We ran PBEsol on HSE06 geometries on a complex of substitutional oxygen and substitutional oxygen in C in #227 (charge +1, spin 1/2, about Cs symmetry, nucleus: C with 4 C at 1.53 to 1.55 Å, 2.34 Å from the atom with the most spin) and found that its ¹³C isotropic hyperfine parameter a$_{iso}$ is 26.4 MHz, its dipolar ¹³C hyperfine coupling constant T (A∥ = a$_{iso}$ + 2T) is 3.05 MHz and its atomic spin population (Voronoi partitioning) is 0.027 electrons.
We ran HSE06 hybrid DFT on a complex of a substitutional beryllium impurity at the silicon site and a substitutional aluminum impurity at the silicon site in 4H-SiC (4H polytype, charge 0, spin 1/2, on the hexagonal site of Si and the quasi-cubic site of Si, about Cs symmetry, nucleus: C with 1 Be at 1.74 Å, 2 Si at 1.85 Å and 1 Al at 2.08 Å, 3.05 Å from the atom with the most spin) (remark: the ground state is unsure; may be spin-contaminated; rough, as it's sensitive to the k-mesh) and found that its ¹³C isotropic hyperfine parameter a$_{iso}$ is -5.95 MHz and its dipolar ¹³C hyperfine coupling constant T (A∥ = a$_{iso}$ + 2T) is -24.8 MHz.